Computed values

Within r²SCAN+rVV10, WCl6 on 1 ML H-capped Si(111) (one H atop each top Si) (coverage 0.87 per nm², intact) (remark: the gap nearly closes, so it's sensitive to the cell and method) is found to have a shortest adsorbate-surface Cl(ads)···H(surf) contact (non-bonded) of 2.88 Å and a largest change in tungsten-chlorine bond length on adsorption of 0.015 Å.